[derived from AMSET without the carriers' screening of phonons (r2SCAN's bands fitted to HSE06's, with spin-orbit coupling), and from the phonons' Boltzmann equation (r2SCAN+rVV10)] Sc2GeTe4 (C2/m): peak figure of merit with electrons at 300 K for the calculated lattice = 0.285